First-principles data

Cd2P3I in C2/c; r²SCAN; 46 component of the elastic stiffness tensor in Voigt notation -4.3 GPa
orthorhombic Cu(O2)F in Pmn2_1; r²SCAN; maximum local spin magnetic moment μ_spin within a sphere 0.51 Bohr magnetons; average spin splitting within 1 eV below the valence band maximum 0.069 eV; average spin splitting within 1 eV above the conduction band minimum 0.049 eV; min E(other magnetic orders) − min E(altermagnetic orders) 3.8 meV per magnetic atom
tetragonal Mg5Ga4Al4 in I4/m; r²SCAN; Ga 4s partial density of states at the Fermi level per eV per Ga atom 0.058; Ga 4p partial density of states at the Fermi level per eV per Ga atom 0.56; Al 3p partial density of states at the Fermi level per eV per Al atom 0.24
monoclinic Sb2OTe2 in C2/m; r2SCAN+rVV10; mean Sb Bader volume 24.4 Å³; mean O Bader volume 14.3 Å³; mean Te Bader volume 37.7 Å³
CaMg2Al2N4 in Cm; r²SCAN; electron band mass 0.33 mₑ
tetragonal La2Ir4Ge3As in P-4m2; r²SCAN; average volume per atom 18.7 Å³ per atom
monoclinic BaInAl in C2/m; r²SCAN; Al 3p orbital occupancy per atom 2.5; centre of gravity of the occupied Al 3p states with respect to the Fermi energy -2.38 eV
monoclinic PtAu3Bi6 in P2_1/c; r2SCAN+rVV10; DOS at the Fermi level (SOC included) 0.46 per eV per atom
CsRb2GdF6 in C2/m; r²SCAN; net magnetization 0.70 μB per atom
LiScP2S6 in P-31c; r2SCAN+rVV10; electron DOS effective mass 4.8 mₑ; effective density of states for electrons at T = 300 K 2.6e+20 per cm³; ΔE to next CB 0.00 eV; hole mass 2.1 mₑ; DOS effective mass m*_DOS (holes) 3.8 mₑ; valence-band effective DOS at 300 K 1.8e+20 per cm³
Y8Pt in P-62m; r²SCAN; ρ 5.49 g/cm³
rhombohedral Ba3MgIrO6 in R-3c; r²SCAN; valence-band effective DOS at 300 K 8.1e+19 per cm³; spacing between the uppermost valence band and the next one of like spin 0.12 eV; energy separation between the spin-up and spin-down valence-band maxima 0.21 eV
hexagonal Ni2HfSb in P6_3/mmc; r²SCAN; incompressibility 165 GPa
monoclinic Rb3K2NpS6 in C2/m; HSE; computed bandgap 1.86 eV
monoclinic ScHf3S6 in C2/m; r²SCAN; average Sc Bader charge 1.73 e; average Hf Bader charge 2.04 e; average S Bader charge -1.31 e
monoclinic GeP4 in P2_1/c; r²SCAN; Ge 4s partial density of states at the Fermi level per eV per Ge atom 0.075; Ge 4p partial density of states at the Fermi level per eV per Ge atom 0.10; P 3p partial density of states at the Fermi level per eV per P atom 0.14
monoclinic MoO(PO4) in Cc; r2SCAN+U; 11 component of the elastic stiffness tensor in Voigt notation 250 GPa; 12 component of the elastic stiffness tensor in Voigt notation 38.1 GPa; 13 component of the elastic stiffness tensor in Voigt notation 80.6 GPa; 22 component of the elastic stiffness tensor in Voigt notation 69.5 GPa; 23 component of the elastic stiffness tensor in Voigt notation 15.9 GPa; 33 component of the elastic stiffness tensor in Voigt notation 124 GPa
monoclinic C15H11BF2N2 in C2/c; r2SCAN+rVV10; computed bandgap 1.85 eV
tetragonal RhPt9Al2 in P4/mmm; r²SCAN; E_f -0.47 eV atom⁻¹
monoclinic ZnNiP4O12 in C2/c; r2SCAN+U; maximum local spin magnetic moment μ_spin within a sphere 1.74 Bohr magnetons; average spin splitting within 1 eV below the valence band maximum 0.021 eV; average spin splitting within 1 eV above the conduction band minimum 0.005 eV; min E(other magnetic orders) − min E(altermagnetic orders) 0.0 meV per magnetic atom
monoclinic Co2ClF3 in C2/m; r2SCAN+U+rVV10; in-plane effective electron mass m*e,∥ 29 mₑ; electron DOS effective mass 28 mₑ; effective density of states for electrons at T = 300 K 3.7e+21 per cm³; separation between the lowest conduction band and the next one of the same spin 0.00 eV; hole mass 1.7 mₑ; effective mass of holes within the layers 1.1 mₑ
orthorhombic NbMoPd4 in Pmmm; r²SCAN; E_f -0.26 eV atom⁻¹
monoclinic Bi2MgMnS4Cl2 in C2/m; r²SCAN; dNN(Mn–S) 2.50 Å; dNN(Mg–Cl) 2.57 Å; dNN(Mg–S) 2.57 Å; dNN(Bi–S) 2.61 Å
LaCo2Cu in R-3m; r²SCAN; ρλ along the worst axis 20.3 ×10⁻¹⁶ Ω m²